Computed values

According to DFT-PBEsol, the neutral arsenic self-interstitial in potassium platinum arsenide (K2PtAs2) (space group C2/c) (30-atom cell) (remark: doubtful) has a net spin moment of the cell of 0.333 μB and a largest spin moment on one atom of 0.042 μB.

At the r2SCAN+SOC level, a (1 0 0) slab of palladium zirconium antimonide (PdZrSb2) (space group P4/nmm) (4.2 Å film) (remark: doubtful: it includes the strain energy of another functional's geometry) shows a surface energy of 0.71 J/m2.

According to DFT-r2SCAN, B substituting for C (next to 6 Hf) in Hf2Ti3Al2C3 (space group R3m) (1 in 12) has a substitution energy of 1.66 eV.

At the DFT-r2SCAN level, Al substituting for As (8-fold site) in NbAs2 (space group C2/m) (1 in 24) (remark: doubtful) shows a substitution energy of 1.81 eV.

According to DFT-r2SCAN, a (0 0 1) slab of IrB (iridium monoboride) (space group Pnma) (8.1 Å film) has a density of states within about 0.2 eV of the Fermi level of 0.324 states/eV per atom.

According to DFT-r2SCAN, neutral silicon on the ruthenium site (12-fold site) in zirconium ruthenium silicide (Zr4Ru7Si6) (space group Im-3m) (34-atom cell) has a mean outward shift of the defect site's first shell of neighbours of 0.009 Å and a largest shift of a host atom of 0.133 Å.

At the rev-vdW-DF2 level, Si11C (space group P-4m2) shows a density of states within about 0.4 eV of the Fermi level of 0.061 states/eV per atom.

According to TASK, a freestanding sheet of CdSn2O2Br2 has an ionization energy of 6.21 eV.

According to DFT-HSE06, a tin dopant on a niobium site in BiNbO4 (bismuth niobate) (space group C2/c) (1 in 4) (remark: doubtful: it includes the strain energy of another functional's geometry) has a substitution energy of 6.48 eV.

At the DFT-HSE06 level, S substituting for Sb (site 2 of 2) in Zn3Sb2 (space group P-1) (1 in 12) shows a density of states within about 0.4 eV of the Fermi level of 0.079 states/eV per atom.

According to DFT-PBEsol, niobium iron sulfide (Nb8FeS9) (space group R3m) (far pair) has a density of states within about 0.4 eV of the Fermi level of 0.568 states/eV per atom, a spin polarisation near the Fermi level of -6.96 %, a net spin moment of the cell of 2.905 μB and a largest spin moment on one atom of 2.652 μB.

At the DFT-PBEsol level, Zr4Rh4SbAs3 (space group P-43m) shows a static permittivity of 22.8.